We ran HSE06 on Mg7CoGe6O21 [R-3] (middle pair) (remark: doubtful) and found that its calculated largest eigenvalue gap in the neighborhood of the Fermi level is 2.938 eV.
When TaNb2MoC2 [P3m1] is calculated with TM, the density of states within about 0.4 eV of the Fermi energy is 0.376 states/eV per atom.
When a neutral Sn(Ag) center in MgAgSn [F-43m] (24-atom cell, from the pure elements) is calculated with SevenNet-l3i5 (machine-learned potential), the defect formation enthalpy ΔH_f is 0.51 eV.
We ran LDA on a (100)-oriented BaPdSiGe2 surface [I4mm] (9.0 Å film) and found that its density of states within about 0.2 eV of the Fermi energy is 0.439 states/eV per atom.
When Mg2Cd3Se2Te3 [Cm] is calculated with r2SCAN+SOC, the directional harmonic mean hole mass ⟨1/m_h*⟩⁻¹ is 0.311 m_0.
We ran HSE06 on a Fe(Si) center (site 1 of 3) in orthorhombic BaSi2 (1 in 32) and found that its calculated largest eigenvalue gap in the neighborhood of the Fermi level is 0.650 eV, its calculated occupied-unoccupied gap is 0.650 eV, its net spin magnetization integrated over the cell is 4 μB and its largest atomic spin magnetic moment is 3.320 μB. In the lab, undoped BaSi2 (orthorhombic BaSi2 type, Pnma) shows a band gap of 1.3 eV (300 K, indirect).
When a Se(P) center (site 4 of 7) in Al6BP7 [R3m] (1 in 21) is calculated with HSE06, the calculated largest eigenvalue gap in the neighborhood of the Fermi level is 1.459 eV, the calculated occupied-unoccupied gap is 0.000 eV and the largest atomic spin magnetic moment is 0.041 μB.
When a (100)-oriented PbSn4SeTe4 surface [I4/mmm] (6.6 Å film) is calculated with r2SCAN, the WF is 4.34 eV.
We ran AM05 on a film, in (0001) orientation, of Fe (about 8 Å thick) and found that its density of states within about 0.2 eV of the Fermi energy is 1.490 states/eV per atom, its spin polarization around the Fermi energy is 5.59 % and its largest atomic spin magnetic moment is 1.173 μB.
When the (11-20) surface of Ca2MgIn6 [P-3m1] (9.6 Å film) is calculated with r2SCAN, the WF is 3.96 eV.
We ran r2SCAN+SOC on a (110)-oriented Mg3Zn2Sn surface [P4/mmm] (4.7 Å film) (remark: doubtful: it includes the strain energy of another functional's geometry) and found that its surface energy σ is 0.62 J/m^2.
When Sn3SiGe2N8 [Cm] is calculated with HLE16, the directional harmonic mean hole mass ⟨1/m_h*⟩⁻¹ is 0.924 m_0.